- SrC2-II (space group C2/c), -3% uniaxial strain parallel to [001]: DFT-LDA mean electron effective mass 0.48 m_e
- CaGe2 (space group I4/mmm): PBE+D3(BJ) (remark: doubtful: it includes the strain energy of another functional's geometry) formation energy -0.37 eV/atom
- Zn2Ta2O7 (space group Fd-3m): MACE-MPA-0+D3(BJ) (machine-learned potential) bulk modulus 146 GPa
- ZrSiO4 (space group F-43m), -1% biaxial strain in the (110) plane: DFT (PBEsol) (remark: doubtful) lowest optical phonon at the zone centre (negative if imaginary) -32.81 cm⁻¹
- Bi2InGaO6 (space group P-6m2), lattice fixed to that of Y2InGaO6: HSE06@PBE calculated band gap 2.29 eV
- orthorhombic PtSi (space group Pnma), +1.6% strain along the [001] axis, no transverse cell relaxation: PET-OMAD-S (machine-learned potential) energy relative to the unstrained cell 3.403 meV/atom, uniaxial stress, positive in tension 4.476 GPa
- TaNbN2 (space group C2): MACE-MPA-0 (machine-learned potential) shear modulus (Hill average) 174.3 GPa, Young's modulus (Hill average) 457.8 GPa, highest zone-centre vibration of the computed cell 583.3 cm⁻¹, energy relative to the Imm2 order -1.679 meV/atom, Poisson's ratio (Hill average) 0.313, longitudinal speed of sound in a polycrystal 7.467 km/s
- Li3Ag5O4 (space group C2/m): DFT (PBEsol) mean distance from the Li site to its first shell of neighbours 2.214 Å